1. Mg/Ta co-substituted wurtzite AlN with cation-site fractions of 25% Mg and 12.5% Ta, (0001) film at +3% biaxial strain, one quasi-random Al30Mg12Ta6N48 cell: DFT-LDA (remark: not checked against measurements) lattice constant a 3.297 Å, lattice constant c 4.776 Å
2. rock-salt AlN with 6.25% Ge substitution and 2.08% compensating cation vacancies (both per cation site), stress-free, one quasi-random Al44Ge3N48 cell: r2SCAN+rVV10 (remark: not checked against measurements) lattice constant a 4.043 Å
3. Hf0.5Zr0.5O2 (polar orthorhombic Pca2₁) doped with Al on 6.25% of the cation sublattice and charge-balanced by vacancies on 1.56% of O sites, (111) film at 0% biaxial strain, one quasi-random Hf15Zr15Al2O63 cell: r²SCAN (remark: not checked against measurements) lattice constant a 5.266 Å, lattice constant b 5.032 Å, lattice constant c 5.058 Å
4. Ruddlesden-Popper Sr5Ti4O13, (001) film at -2% biaxial strain, space group Ccce, the ideal Ruddlesden-Popper cell's axes a ≤ b: r2SCAN+rVV10 (remark: not checked against measurements) lattice constant a 3.815 Å, lattice constant b 3.815 Å, lattice constant c 36.449 Å, volume per formula unit 265.23 Å³, mean bond angle at the anions that join octahedra 172.2 degrees